Computed values

Compound  Case  Method  Remark  Isotropic ²⁹Si hyperfine coupling a [MHz]  Axial ²⁹Si hyperfine coupling b (A∥ = a + 2b) [MHz]
β-silicon nitride  Cr_Si, charge +1, spin 1/2, about Cs symmetry, nucleus: Si with 4 N at 1.72 to 1.77 Å, 3.06 Å from the atom with the most spin  r2SCAN on HSE06 geometries  the isotropic part lacks core polarization  -12.7  -1.40